DFT results

a-HfO₂ functionalized with OH at 6.7 groups/nm², surface O atom (bonded to H and Hf, and to Hf of the adsorbate; accepting an H bond from O, donating an H bond to O; 2.5 Å below the adsorbate-free surface's top heavy atom; one of 2 alike) beside the adsorbed product of the step O-H* + O-Hf(NMe2)3* → (O)2Hf(NMe2)2* + HNMe2 (earlier: Hf(NMe2)4 binds at O-H and loses NMe2 as HNMe2), surface coverage 0.84 nm⁻² | PBEsol ΔSCF on r2SCAN+rVV10 geometries (remark: its lab check passed, but had no case like this; one small patch, and a learned potential made the glass; the product may have lower forms) | O 1s core-level binding energy (CLBE, from the surface's pre-adsorption vacuum level, aligned to one measured peak) 535.93 eV | oxygen 1s core-electron binding energy shift (ΔCEBE) from the same level in the substrate 1.42 eV
amorphous SiO₂ surface at a coverage of 4.1 F atoms per nm², surface O atom (bonded to 2 Si, and to Hf of the adsorbate; 0.5 Å below the adsorbate-free surface's top heavy atom) beside intact adsorbed Hf(NEtMe)4, surface coverage 0.69 nm⁻² | HSE06 ΔSCF on r2SCAN+rVV10 geometries (remark: its lab check passed, but had no case like this; one small patch, and a learned potential made the glass; the surface is metastable, as it has a lower form) | O 1s core-level binding energy (CLBE, from the surface's pre-adsorption vacuum level, aligned to one measured peak) 538.10 eV | oxygen 1s core-electron binding energy shift (ΔCEBE) from the same level in the substrate -0.70 eV